Computed values

When interstitial H in the SiO2/Si(001) interface region (2.7 Å into the amorphous SiO2 from interface 1, bonded to 1 O at charge +1, bonded to 1 Si at charge -1) is calculated with hybrid DFT (HSE06) (remark: one site in one model; this method missed its lab check), the isotropic 1H hyperfine parameter at the most spin-polarized atom in charge state 0 is 1469.3 MHz.